DFT results

Task: estimate the r²SCAN result for Ag5Te4 [I4/m].
Answer: reflection dip wavelength λ_dip 720 nm and reflectivity at the bottom of the spectral dip 28 %

Q: What does r²SCAN give for the La-Ga-Al compound La6Ga5Al [Immm, #71]?
A: The reflection dip wavelength λ_dip is 620 nm and the reflectivity at the bottom of the spectral dip is 57 %.

Q: What does r²SCAN give for the Ta-Nb-V-Rh compound TaNbVRh [P4mm, #99]?
A: The reflection dip wavelength λ_dip is 420 nm and the reflectivity at the bottom of the spectral dip is 51 %.

Q: What does r²SCAN give for the Sr-Pd-Cu-Sn compound SrPdCuSn2 [I-4m2, #119]?
A: The reflection dip wavelength λ_dip is 520 nm and the reflectivity at the bottom of the spectral dip is 39 %.

Task: estimate the r²SCAN result for the Mg-Cu-Zn compound MgCuZn [Imma, #74].
Answer: reflection dip wavelength λ_dip 460 nm and reflectivity at the bottom of the spectral dip 61 %

Q: What does r²SCAN give for the Ti-Pd-Al compound TiPd3Al [Cmcm, #63]?
A: The reflection dip wavelength λ_dip is 460 nm and the reflectivity at the bottom of the spectral dip is 46 %.

Task: estimate the r²SCAN result for barium rhodium phosphide (BaRh2P4) [I4/mmm, #139].
Answer: reflection dip wavelength λ_dip 440 nm and reflectivity at the bottom of the spectral dip 32 %

Q: What does r²SCAN give for the Ca-Zr-Ir-Al compound CaZrIr2Al [I-4m2, #119]?
A: The reflection dip wavelength λ_dip is 390 nm and the reflectivity at the bottom of the spectral dip is 42 %.

Q: What does r²SCAN give for nickel bismuth telluride (Ni2BiTe) [Pbcm, #57]?
A: The reflection dip wavelength λ_dip is 480 nm and the reflectivity at the bottom of the spectral dip is 47 %.

Task: estimate the r²SCAN result for the V-Mo-Re compound V5Mo4Re [P4/mmm, #123].
Answer: reflection dip wavelength λ_dip 440 nm and reflectivity at the bottom of the spectral dip 54 %

Task: estimate the r²SCAN result for the Sc-Mg-Rh compound Sc2MgRh3 [P-3m1, #164].
Answer: reflection dip wavelength λ_dip 390 nm and reflectivity at the bottom of the spectral dip 32 %

Q: What does r²SCAN give for the Zr-Ti-Rh-In compound ZrTi2Rh2In3 [Amm2, #38]?
A: The reflection dip wavelength λ_dip is 400 nm and the reflectivity at the bottom of the spectral dip is 48 %.